Simulation summary

At the SevenNet-0 (machine-learned potential) level, the (010) surface of Ca2PdAu (space group P21/m) (8.9 Å film) shows a surface energy of 0.61 J m-2.
According to OFR2, the (100) surface of ramsdellite TiO2 (space group Pnma) (18.8 Å film) (remark: doubtful: it includes the strain energy of another functional's geometry) has a surface energy of 0.68 J m-2. In experiments on TiO2 (rutile, P42/mnm), the mean surface energy is 2.2 J/m² (surface enthalpy).
According to r2SCAN+SOC, a (110)-oriented surface of AlRhIrMg (space group F-43m, cubic) (8.5 Å thick) (remark: doubtful: it includes the strain energy of another functional's geometry) has a surface energy of 2.16 J m-2.
According to r2SCAN, a (100)-oriented surface of Al2Au2Y (space group I4/mmm, tetragonal) (4.1 Å thick) has a surface energy of 1.43 J m-2.
At the LDA level, a (010)-oriented surface of CuAgO2 (space group P21/c, monoclinic) (8.2 Å thick) (remark: doubtful: it includes the strain energy of another functional's geometry) shows a surface energy of 1.33 J m-2.
At the PET-MAD-S 1.6 (machine-learned potential) level, a (010)-oriented surface of GaPtSc (space group Pnma, orthorhombic) (8.7 Å thick) shows a surface energy of 1.73 J m-2.
According to HISS, a (10-10)-oriented surface of Cd3S2Te (space group P63mc, hexagonal) (3.7 Å thick) (remark: doubtful: it includes the strain energy of another functional's geometry) has a surface energy of 0.24 J m-2.
According to r2SCAN, a (010)-oriented surface of Co2Fe2Mn (space group Fmmm, orthorhombic) (7.9 Å thick) has a surface energy of 2.13 J m-2.
At the HISS level, the (110) surface of V3Ag2 (space group I4/mmm) (8.5 Å film) (remark: doubtful: it includes the strain energy of another functional's geometry) shows a surface energy of 1.70 J m-2.
At the optPBE-vdW level, a (100)-oriented surface of CuBaAs (space group I41md, tetragonal) (6.6 Å thick) (remark: doubtful: it includes the strain energy of another functional's geometry) shows a surface energy of 0.96 J m-2.
At the r2SCAN+SOC level, the (010) surface of Nb2WMo3 (space group Cmmm) (13.5 Å film) shows a surface energy of 2.96 J m-2.
According to BLYP, a (100)-oriented surface of VNbC (space group Pnma, orthorhombic) (15.7 Å thick) (remark: doubtful: it includes the strain energy of another functional's geometry) has a surface energy of 2.39 J m-2.
According to LDA, the (100) surface of In3Ga2P5 (space group I-4m2) (8.0 Å film) (remark: doubtful: it includes the strain energy of another functional's geometry) has a surface energy of 0.82 J m-2.
According to r2SCAN+rVV10, a (100)-oriented surface of CoYSi (space group P4/nmm, tetragonal) (5.9 Å thick) has a surface energy of 1.94 J m-2.
At the r2SCAN level, a (100)-oriented surface of Zr2Ge (space group P4/nmm, tetragonal) (9.8 Å thick) shows a surface energy of 1.88 J m-2.
According to r2SCAN+SOC, the (010) surface of TiW3 (space group Immm) (8.9 Å film) has a surface energy of 3.12 J m-2.
According to PBEsol, a (101)-oriented surface of Nb4TiGe3 (space group I4/mcm, tetragonal) (11.2 Å thick) has a surface energy of 2.09 J m-2.
According to EAM (force field), a (0001)-oriented surface of Mo2W2Ta (space group R-3m, rhombohedral) (13.7 Å thick) has a surface energy of 2.67 J m-2.
At the PBEsol level, the (100) surface of FeB (space group Cmcm) (5.7 Å film) shows a surface energy of 3.63 J m-2.
According to HSE06, a (110)-oriented surface of MoV (space group Fd-3m, cubic) (10.8 Å thick) (remark: doubtful: it includes the strain energy of another functional's geometry) has a surface energy of 3.05 J m-2.
At the vdW-DF-C09 level, a (10-10)-oriented surface of SnPd2Ca (space group P63/mmc, hexagonal) (11.8 Å thick) (remark: doubtful: it includes the strain energy of another functional's geometry) shows a surface energy of 1.46 J m-2.
According to HSE06, a (10-10)-oriented surface of ThFr2I6 (space group P-3m1, trigonal) (14.5 Å thick) has a surface energy of 0.05 J m-2.
At the SevenNet-l3i5 (machine-learned potential) level, a (010)-oriented surface of wolframite-type NbScO4 (space group P2/c, monoclinic) (11.3 Å thick) (remark: doubtful: the cells may differ in a second way, such as a distortion that only some of them made, so their differences needn't come from the stated change) shows a surface energy of 0.74 J m-2.
At the r2SCAN level, a (100)-oriented surface of Rb2SiH5F (space group I4mm, tetragonal) (8.6 Å thick) shows a surface energy of 0.23 J m-2.
At the rev-vdW-DF2 level, a (001)-oriented surface of Al2Zn2Au5 (space group C2/m, monoclinic) (10.4 Å thick) (remark: doubtful: it includes the strain energy of another functional's geometry) shows a surface energy of 0.77 J m-2.
At the HSE06 level, a (100)-oriented surface of MoTa (space group C2/m, monoclinic) (7.9 Å thick) (remark: doubtful: it includes the strain energy of another functional's geometry) shows a surface energy of 3.21 J m-2.
At the r2SCAN level, the (100) surface of Cd5STe4 (space group I-4m2) (4.5 Å film) shows a surface energy of 0.25 J m-2.
At the r2SCAN level, a (001)-oriented surface of Ni4Co (space group I4/m, tetragonal) (3.5 Å thick) shows a surface energy of 2.49 J m-2.
At the SevenNet-0 (machine-learned potential) level, a (100)-oriented surface of Ni3Fe2Mn (space group P4/nmm, tetragonal) (10.4 Å thick) shows a surface energy of 1.73 J m-2.
According to WC, a (100)-oriented surface of RhLaGeO (space group P4/nmm, tetragonal) (4.1 Å thick) (remark: doubtful: it includes the strain energy of another functional's geometry) has a surface energy of 1.27 J m-2.
According to r2SCAN, a (11-20)-oriented surface of AlGa3As3Sb (space group R3m, rhombohedral) (6.1 Å thick) has a surface energy of 0.70 J m-2.
At the sX-LDA level, the (001) surface of Rb2CdF4 (space group I4/mmm) (20.7 Å film) (remark: doubtful: it includes the strain energy of another functional's geometry) shows a surface energy of 0.26 J m-2.